Calculated properties

bare monoclinic-phase HfO$_{2}$ ($\bar{1}$11) substrate, surface Hf atom (bonded to 6 O, and to O of the adsorbate; 1.3 Å below the adsorbate-free surface's top heavy atom; one of 2 alike) beside intact adsorbed Si(OEt)4, coverage 0.76 per nm²
functional: PBEsol ΔSCF on r²SCAN+rVV10 geometries
remark: its lab check passed, but had no case like this; its calibration, in a metal, may not carry over; less sure for a transition metal in a compound
Hf 4f7/2 core-level binding energy (CLBE, from the surface's pre-adsorption vacuum level, aligned to one measured peak): 21.43 eV